Computed values

At the HSE level, a Cr-on-Fe substitution (13-fold site) in epsilon-Fe5Al8 (1/10 substitution) (remark: doubtful) shows a net spin moment of the cell of 24.05 μB. According to GAM, a CuIn2AsTe2(100) slab [I-4m2] (8.7 Å slab) has a calculated band gap of 0.22 eV. According to r²SCAN+rVV10, a Sr2FeReO6(100) slab [I4/m] (8.3 Å slab) (remark: doubtful) has an ionization energy of 4.12 eV. At the HSE level, a (110) slab of MnCo2Al (thickness of about 10 Å, with substitution of the outermost Al by Sn) shows a calculated band gap of 0.00 eV. At the HSE level, Tl2CdGeS4 [I-42m] shows an energy of formation of -0.50 eV/atom. According to PBEsol+SOC, a NpAs2(100) slab [P4/nmm] (5.9 Å slab) has a net moment of 0.81 μB/atom. According to DD-r²SCANH, Ba3Hf2MnO9 [P-3m1] has a largest spin moment on one atom of 2.930 μB. According to r²SCAN+D3(BJ), a Zr-on-Ca substitution (10-fold site) in Ca3SiO [Imma] (1/18 substitution) (remark: doubtful: the moment doesn't fit the electron count, so bands are partly filled on this k-mesh) has a net spin moment of the cell of 1.109 μB and a largest spin moment on one atom of 0.434 μB. According to HSE, Rb2H2Te [C2/c] has a shortest distance between two atoms of 0.750 Å. According to TASK, a 2D slab of ScAgP2Se6 [P-31c] (N = 3 layers) (remark: doubtful: the cell may not be fully relaxed) has a calculated smallest direct gap of 2.366 eV. According to HSE, a neutral Si interstitial in Sr9CaSi6 [C2/m] (32-atom cell, from the pure elements) (remark: doubtful: it includes the strain energy of another functional's geometry) has a defect formation energy of 1.22 eV. According to GGA-PBEsol, Pb5S2SeTe2 [C2/m] (remark: doubtful) has a mean electron mass of 0.12 m_e.